Calculated properties

crystal	space group	case	theory	remark	formation energy [eV]
WIr7	Fm-3m, cubic	neutral point defect Ir_W, 32-atom supercell, W-rich conditions	DFT (r2SCAN)	-	1.5
defect chalcopyrite HgGa2S4	-	neutral point defect H_i, pure-element reservoirs, 35-atom supercell	PET-OMAD-S (machine-learned potential)	-	0.4
Ge5Si	P21	neutral Ge vacancy (site 4 of 5), 24-atom cell, Si-rich	MACE-MPA-0 (machine-learned potential)	-	2.0
Co3Pt2Ni3	P-4m2, tetragonal	neutral point defect Pt_Ni (next to 4 Co, 4 Ni and 4 Pt), pure-element reservoirs, 32-atom supercell	DFT-PBEsol	-	0.1
Ti3Pt2PdZn2Al	Amm2, orthorhombic	neutral point defect Pt_Zn, pure-element reservoirs, 27-atom supercell	hybrid DFT (HSE06)	doubtful: it includes the strain energy of another functional's geometry	-1.0
Sc2ZrS3	P63/mmc	neutral Zr vacancy, 36-atom cell, from the pure elements	r²SCAN+SOC	doubtful: it includes the strain energy of another functional's geometry	1.0
Ti2RuPt5	Pbam, orthorhombic	neutral point defect Ru_Pt (site 3 of 3), pure-element reservoirs, 32-atom supercell	SCAN	doubtful: it includes the strain energy of another functional's geometry	0.7
GeSiC3	Cm	neutral Si-on-Ge antisite (4-fold site), 30-atom cell, from the pure elements	OFR2	doubtful: it includes the strain energy of another functional's geometry	-0.8
ScHf5N6	C2/m, monoclinic	neutral point defect V_Hf (site 3 of 3), pure-element reservoirs, 36-atom supercell	hybrid DFT (HSE06)	doubtful: it includes the strain energy of another functional's geometry	1.7
Ca2RhPt3	R-3m	neutral Pt vacancy, 24-atom cell, from the pure elements	hybrid DFT (HSE06)	doubtful: it includes the strain energy of another functional's geometry	2.7
Ti5MnIr6	Immm, orthorhombic	neutral point defect Mn_Ir (13-fold site), pure-element reservoirs, 24-atom supercell	DFT (r2SCAN)	doubtful: it includes the strain energy of another functional's geometry	1.7
Al	P31m, trigonal	neutral point defect V_Al (site 3 of 4), pure-element reservoirs, 54-atom supercell	DFT (LDA)	doubtful: it includes the strain energy of another functional's geometry	0.7
Rh3Bi2S2	R-3m	neutral Rh vacancy, 28-atom cell, from the pure elements	PET-OMat-S (machine-learned potential)	-	0.4
A15 W3Si	-	neutral point defect V_Si, 32-atom supercell, Si-rich conditions	hybrid DFT (HSE06)	doubtful: it includes the strain energy of another functional's geometry	3.1
Rh3Cu5	R-3m, rhombohedral	neutral point defect Rh_Cu (site 3 of 3), 32-atom supercell, Cu-rich conditions	r²SCAN+SOC	doubtful: it includes the strain energy of another functional's geometry	0.2
ScRu2Ga2	P4/mbm, tetragonal	neutral point defect Sc_Ru, pure-element reservoirs, 30-atom supercell	DFT (r2SCAN)	doubtful: the cell's symmetry or starting geometry may have kept it from a lower structure	0.7
Pd12Au3Sb	P4/mmm, tetragonal	neutral point defect Sb_Pd (site 3 of 5), pure-element reservoirs, 32-atom supercell	DFT (r2SCAN)	-	-1.0
Hf2TiNbN4	I-4m2, tetragonal	neutral point defect V_Hf (site 1 of 2), pure-element reservoirs, 32-atom supercell	DFT (r2SCAN)	-	2.2
SrZn4Ge3	P4/mmm, tetragonal	neutral point defect V_Ge (5-fold site), pure-element reservoirs, 32-atom supercell	hybrid DFT (HSE06)	doubtful: it includes the strain energy of another functional's geometry	1.0
In2Ga5Sb7	R3m, rhombohedral	neutral point defect V_Sb (site 1 of 7), pure-element reservoirs, 42-atom supercell	DFT-PBEsol	doubtful	2.7
TiAu2Sn	P4/mmm, tetragonal	neutral point defect V_Sn, pure-element reservoirs, 32-atom supercell	PET-OMAD-S (machine-learned potential)	-	1.9
Ca3Pd7Ag2	C2/m, monoclinic	neutral point defect V_Ca (16-fold site), pure-element reservoirs, 36-atom supercell	PET-OMat-S (machine-learned potential)	-	3.0
RuRhAl2	Fm-3m, cubic	neutral point defect V_Ru, pure-element reservoirs, 32-atom supercell	DFT (r2SCAN)	doubtful	1.7
HfAgZn14	Amm2, orthorhombic	neutral point defect V_Zn (next to 1 Ag, 1 Hf and 12 Zn), pure-element reservoirs, 32-atom supercell	optB88-vdW	doubtful: it includes the strain energy of another functional's geometry	0.9
Y5Ru2Au	Fmmm, orthorhombic	neutral point defect V_Ru (site 1 of 2), pure-element reservoirs, 32-atom supercell	MS1	doubtful: it includes the strain energy of another functional's geometry	1.0
Mn4Co3Ni	P4/mmm, tetragonal	neutral point defect Ni_Mn (next to 4 Co and 4 Ni), pure-element reservoirs, 32-atom supercell	DFT (r2SCAN)	-	0.7
Y5Si3	I4/mcm, tetragonal	neutral point defect V_Y (8-fold site), 32-atom supercell, Y-rich conditions	hybrid DFT (HSE06)	doubtful: it includes the strain energy of another functional's geometry	1.8
Ti4NbCN4	I4/mmm, tetragonal	neutral point defect Ti_Nb, pure-element reservoirs, 50-atom supercell	r²SCAN+SOC	doubtful: it includes the strain energy of another functional's geometry	-1.3
Ag5Al3	P-4m2	neutral Ag vacancy (site 3 of 4), 32-atom cell, Ag-rich	MACE-MPA-0 (machine-learned potential)	-	0.5
Ta2MoAlN2	P4/nmm, tetragonal	neutral point defect V_Ta (site 2 of 2), pure-element reservoirs, 48-atom supercell	DFT (r2SCAN)	doubtful	-0.2
ScIn2AlN4	P2/m, monoclinic	neutral point defect Sc_In (site 1 of 2), pure-element reservoirs, 32-atom supercell	rVV10	doubtful: it includes the strain energy of another functional's geometry	-4.7
Pb2CdSeTe2	P-3m1, trigonal	neutral point defect V_Te, pure-element reservoirs, 24-atom supercell	MACE-MPA-0 (machine-learned potential)	-	1.3